Calculated properties

When tetragonal Sc2Ga2PN3 (space group I4/mmm) is calculated with PBE (remark: doubtful: the cell and its end members may not have kept one structure), the E_mix (ref. GaScN2 and GaScP2, both P4/mmm) is 158.4 meV atom⁻¹.

When tetragonal ScGaPN (space group I-4m2) is calculated with PBE (remark: doubtful: the cell and its end members may not have kept one structure), the E_mix (ref. GaScN2 and GaScP2, both P4/mmm) is 189.5 meV atom⁻¹.